DFT results

With r²SCAN ΔSCF, we obtain for an O atom (neighbours Zn at 1.85 Å (which has 4 O), In at 2.13 Å (6 O), In at 2.19 Å (6 O); 3.82 Å from the defect) at an O vacancy (charge 0; the missing O was bonded to 4 In; nearest metals In at 1.7 Å, In at 2.2 Å, In at 2.3 Å, In at 2.6 Å and Zn at 3.1 Å) in amorphous In-Zn oxide (In:Zn = 1:1) (remark: not checked against measurements; a learned potential made the glass; includes a lasting rearrangement of the glass) a core-level O 1s binding-energy shift (relative to its element's mean in the defect-free film) of -0.52 eV.